Simulation summary

According to DFT-PBEsol, ScZn₂SbO₆ (R3, #146) has a lowest ω_opt(Γ) (< 0 if imaginary) of 102.4 1/cm, a ⟨ε∞⟩ of 4.652, a n∞ (orientational average) of 2.157 and a Δn (ne − no) of -0.034.
According to optB88-vdW, Ca₂Pd₃AgSn₄ (P-4m2, #115) (in the unit cell of Ca₂Pd₃AgGa₄) has a computed VBM–CBM gap of 0.00 eV.
According to DFT-r2SCAN, RuNiAl (P3m1, #156) (remark: doubtful) has an elastic modulus C44 of 86.60 GPa, a ν (Hill average) of 0.276, a speed of sound (longitudinal, polycrystalline) of 6.381 km s⁻¹, a polycrystalline transverse sound velocity of 3.549 km s⁻¹ and a θD^el of 499.8 K.
According to DFT-HSE06, TaCu₅ (C2/m, #12) has a computed VBM–CBM gap of 0.00 eV.
According to DFT-HSE06, Na₆SnS₄ (P6₃mc, #186) has a computed minimum direct energy gap of 2.022 eV.
According to DFT-HSE06, NbPt₆Sn (P4/mmm, #123) has a computed VBM–CBM gap of 0.00 eV.
According to DFT-PBEsol, Ni₂CuIn₅ (Imm2, #44) (at 12 gigapascals) has an atomic volume of 16.9 A^3/atom.
According to PET-OMat-S+D3(BJ) (machine-learned potential), Ba₂ULi₂S₅ (C2/m, #12) has a bulk modulus of 45 GPa.
According to DFT-HSE06, Ba₂Y₂Si₂O (I4/mmm, #139) has a computed VBM–CBM gap of 0.00 eV.
According to r2SCAN+rVV10, CuAg₃Mo₂Te₈ (F222, #22) (under biaxial strain of +1% in the (010) plane) has an atomic volume of 31.3 A^3/atom.
According to DFT-HSE06, Ba₂YAgO₄ (P4/mmm, #123) (at 5 gigapascals) has an a-axis lattice constant of 4.242 Å, a c-axis length of 8.454 Å, a crystallographic density Dx of 5.844 g/cm³, a mean nearest-neighbor separation of 2.240 Å, a distance from oxygen to the closest atom in its first coordination shell of 1.973 Å and a longest O bond length in the first coordination shell of 2.121 Å.
According to MVS, HgTl₂PbBr₄ (C2/m, #12) (under biaxial strain of -1% in the (100) plane) has a computed VBM–CBM gap of 1.63 eV.
At the DFT-HSE06 level, PtTe₂O₈ (C2/m, #12) shows a computed minimum direct energy gap of 3.110 eV.
According to DFT-PBEsol, Pt₃Cu₄ (R3m, #160) (at 1.5 gigapascals) has an atomic volume of 13.1 A^3/atom.
According to DFT-PBEsol, MgAuF₅ (P-1, #2) (remark: without LO-TO splitting) has a highest-frequency Γ mode without LO–TO splitting of 617 1/cm.
At the SCAN+rVV10 level, Ba₃Ge₄ (Immm, #71) (remark: doubtful: it includes the strain energy of another functional's geometry) shows a formation energy of -0.64 eV atom⁻¹.